Computed values

With LDA + Kubo-Greenwood on PBEsol geometries, we obtain for randomly distributed substitutional Mo on Al sites in rhombohedral Al5Mo (R-3c, rhombohedral) (6.2 per 100 lattice sites, or 8% of the Al sites, atoms at rest, averaged over directions) (remark: not checked against measurements; the true value may be far higher, owing to localization) a residual resistivity ρ_0 of 300 uOhm cm and a residual electrical resistivity normalized by defect concentration of 48 μΩ cm per % of sites.